When monoclinic LiLa2RhO6 in #14 is calculated with a test of r2SCAN's magnetic order (no splitting calculated), the average altermagnetic spin splitting (HSE06) is 0.000 eV.

When tetragonal spinel CuCr2O4 is calculated with a study of an altermagnet's splitting in HSE06 (with r2SCAN's k-mesh correction), the average altermagnetic spin splitting (HSE06) is 0.040 eV.

When orthorhombic Cs2CrCl4 in #64 is calculated with a test of r2SCAN+U+rVV10's magnetic order (no splitting calculated), the average altermagnetic spin splitting (HSE06) is 0.000 eV.

When monoclinic FeMoF6 in #13 is calculated with a study of an altermagnet's splitting in HSE06 (with r2SCAN+U's k-mesh correction) (remark: from a coarse k-mesh), the average altermagnetic spin splitting (HSE06) is 0.009 eV.

We ran a study of an altermagnet's splitting in HSE06 (with r2SCAN's k-mesh correction) on monoclinic CuFe2Sn2O6(OH)4 in #14 (remark: from a coarse k-mesh) and found that its average altermagnetic spin splitting (HSE06) is 0.027 eV.

When Ca2Fe2O5 in Pnma is calculated with a study of an altermagnet's splitting in HSE06 (with r2SCAN+U's k-mesh correction) (remark: from a coarse k-mesh), the average altermagnetic spin splitting (HSE06) is 0.009 eV.

When monoclinic Cu2PdF6 in #14 is calculated with a study of an altermagnet's splitting in HSE06 (with r2SCAN's k-mesh correction) (remark: from a coarse k-mesh), the average altermagnetic spin splitting (HSE06) is 0.084 eV.

We ran a study of an altermagnet's splitting in HSE06 (with r2SCAN+U's k-mesh correction) on orthorhombic BiFeO3 in #46 (remark: from a coarse k-mesh) and found that its average altermagnetic spin splitting (HSE06) is 0.067 eV.

When monoclinic FeVO4·H2O in #15 is calculated with a study of an altermagnet's splitting in HSE06 (with r2SCAN+U's k-mesh correction) (remark: from a coarse k-mesh), the average altermagnetic spin splitting (HSE06) is 0.083 eV.

We ran a test of r2SCAN's magnetic order (no splitting calculated) on VO(OH) in Pmn21 and found that its average altermagnetic spin splitting (HSE06) is 0.000 eV.

When monoclinic Co2O(SO4) in #12 is calculated with a test of r2SCAN's magnetic order (no splitting calculated), the average altermagnetic spin splitting (HSE06) is 0.000 eV.

We ran a test of r2SCAN+rVV10's magnetic order (no splitting calculated) on rhombohedral Ag2ReCl6 in #148 and found that its average altermagnetic spin splitting (HSE06) is 0.000 eV.

When Co2RhCl6 in Pnnm is calculated with a study of an altermagnet's splitting in HSE06 (with r2SCAN+rVV10's k-mesh correction), the average altermagnetic spin splitting (HSE06) is 0.198 eV.

We ran a study of an altermagnet's splitting in HSE06 (with r2SCAN's k-mesh correction) on SmCu2O4 in C2/c (remark: from a coarse k-mesh) and found that its average altermagnetic spin splitting (HSE06) is 0.031 eV.

We ran a test of r2SCAN+U's magnetic order (no splitting calculated) on perovskite KVF3 and found that its average altermagnetic spin splitting (HSE06) is 0.000 eV.

When tetragonal CrSbO4 in #109 is calculated with a study of an altermagnet's splitting in HSE06 (with PBE+U's k-mesh correction), the average altermagnetic spin splitting (HSE06) is 0.074 eV.

When tetragonal SrFeReN4 in #112 is calculated with a test of r2SCAN's magnetic order (no splitting calculated), the average altermagnetic spin splitting (HSE06) is 0.000 eV.

We ran a study of an altermagnet's splitting in HSE06 (with r2SCAN's k-mesh correction) on CoCrO4 in Cmcm and found that its average altermagnetic spin splitting (HSE06) is 0.025 eV.

We ran a test of r2SCAN's magnetic order (no splitting calculated) on Rb2Mn3O4 in C2/c and found that its average altermagnetic spin splitting (HSE06) is 0.000 eV.

When orthorhombic WIBr2 in #63 is calculated with a study of an altermagnet's splitting in HSE06 (with r2SCAN+U+rVV10's k-mesh correction), the average altermagnetic spin splitting (HSE06) is 0.011 eV.

We ran a test of r2SCAN+U's magnetic order (no splitting calculated) on tetragonal CsBa2Fe2F11 in #139 and found that its average altermagnetic spin splitting (HSE06) is 0.000 eV.

We ran a test of r2SCAN+U's magnetic order (no splitting calculated) on tetragonal CoRuO4 in #109 and found that its average altermagnetic spin splitting (HSE06) is 0.000 eV.

We ran a study of an altermagnet's splitting in HSE06 (with r2SCAN+U's k-mesh correction) on tetragonal NiPdF4 in #113 (remark: from a coarse k-mesh) and found that its average altermagnetic spin splitting (HSE06) is 0.041 eV.

When triclinic Co2O(PO4) in #1 is calculated with a test of r2SCAN+U's magnetic order (no splitting calculated), the average altermagnetic spin splitting (HSE06) is 0.000 eV.

When monoclinic MnAlCl5 in #15 is calculated with a test of r2SCAN+U's magnetic order (no splitting calculated), the average altermagnetic spin splitting (HSE06) is 0.000 eV.

We ran a study of an altermagnet's splitting in HSE06 (with PBE+U's k-mesh correction) on monoclinic Li2MnFeO4 in #15 and found that its average altermagnetic spin splitting (HSE06) is 0.081 eV.

When monoclinic Mn2TeI2 in #9 is calculated with a study of an altermagnet's splitting in HSE06 (with r2SCAN's k-mesh correction) (remark: from a coarse k-mesh), the average altermagnetic spin splitting (HSE06) is 0.075 eV.

We ran a study of an altermagnet's splitting in HSE06 (with r2SCAN+U's k-mesh correction) on orthorhombic La2NiO3F2 in #66 and found that its average altermagnetic spin splitting (HSE06) is 0.013 eV.

We ran a test of r2SCAN's magnetic order (no splitting calculated) on RbCuCl3 in P4/mbm and found that its average altermagnetic spin splitting (HSE06) is 0.000 eV.

We ran a test of r2SCAN+U+rVV10's magnetic order (no splitting calculated) on O'3-NaNiO2 in C2/m and found that its average altermagnetic spin splitting (HSE06) is 0.000 eV.

When tetragonal RbFeBr3 in #140 is calculated with a test of r2SCAN's magnetic order (no splitting calculated), the average altermagnetic spin splitting (HSE06) is 0.000 eV.

We ran a study of an altermagnet's splitting in HSE06 (with r2SCAN+U's k-mesh correction) on CaFeF5 in C2/c and found that its average altermagnetic spin splitting (HSE06) is 0.023 eV.